hafnium zirconate (HfZrO₄) (space group Pc), Hf-site Rh, polar orthorhombic phase, Hf and Zr in alternate (001) planes, charge 0, spin 1/2, about C1 symmetry, nucleus: Zr with 7 O at 2.08 to 2.30 Å, 3.65 Å from the atom with the most spin by HSE06 (remark: hardly checked against measurements for such a metal; the isotropic part is numerically unsure by about 3 MHz; the isotropic part lacks core polarization) -> ⁹¹Zr hyperfine interaction tensor eigenvalue closest to zero -5.09 MHz, intermediate-magnitude principal value of the ⁹¹Zr hyperfine tensor -5.27 MHz, largest-magnitude principal value of the ⁹¹Zr hyperfine tensor -9.87 MHz
monoclinic ZrO2 (space group P21/c), La on Zr's site next to Ti on Zr's site, charge -2, spin 1/2, about C1 symmetry, nucleus: Zr with 7 O at 2.05 to 2.32 Å, 3.55 Å from the atom with the most spin by HSE06 (remark: hardly checked against measurements for such a metal; the isotropic part is numerically unsure by about 3 MHz; the isotropic part lacks core polarization) -> ⁹¹Zr hyperfine interaction tensor eigenvalue closest to zero -3.61 MHz, intermediate-magnitude principal value of the ⁹¹Zr hyperfine tensor -3.92 MHz, largest-magnitude principal value of the ⁹¹Zr hyperfine tensor -4.80 MHz